DFT results

| compound | symmetry | system | theory | result |
|---|---|---|---|---|
| Mn-Pd-Li compound MnPd$_2$Li | Fm-3m | lattice parameters set to MnPd$_2$Sb values | PBEsol | mean nearest-neighbor separation 2.757 angstrom; Li-site bond length averaged over the 8 nearest neighbours 2.757 angstrom |
| MoHfS4 | P-6m2 | on the lattice of MoReS4 | PBE+D3(BJ) | mean nearest-neighbor separation 2.428 angstrom; Hf-site bond length averaged over the 6 nearest neighbours 2.463 angstrom |
| indium gallium selenide In$_3$GaSe$_4$ | I-42m | lattice parameters set to In$_3$GaTe$_4$ values | LDA | mean nearest-neighbor separation 2.712 angstrom; Se-site bond length averaged over the 2 nearest neighbours 2.539 angstrom |
| cobalt nickel boride CoNiB$_2$ | Amm2 | +3% biaxial strain in (001), no Poisson relaxation | PBEsol | mean nearest-neighbor separation 1.950 angstrom; min. B–1NN distance 1.831 angstrom; longest center-to-vertex distance in the B coordination polyhedron 2.190 angstrom |
| La2CoSiO6 | P4/mmm | on the lattice of La2CoTiO6 | PBEsol | mean nearest-neighbor separation 2.003 angstrom; Si-site bond length averaged over the 6 nearest neighbours 1.855 angstrom |
| SbIn | Pm-3m | on the lattice of RhIn | PBE | mean nearest-neighbor separation 2.804 angstrom; Sb-site bond length averaged over the 8 nearest neighbours 2.804 angstrom |
| PdZnP4 | Pc | -3% uniaxial strain along [001], other dimensions held | PBEsol | mean nearest-neighbor separation 2.232 angstrom; min. P–1NN distance 2.185 angstrom; longest center-to-vertex distance in the P coordination polyhedron 2.405 angstrom |
| platinum cobalt nickel boride PtCoNi$_2$B$_2$ | Fmm2 | lattice parameters set to FeCoNi$_2$B$_2$ values | PBE | mean nearest-neighbor separation 2.116 angstrom; Pt-site bond length averaged over the 15 nearest neighbours 2.487 angstrom |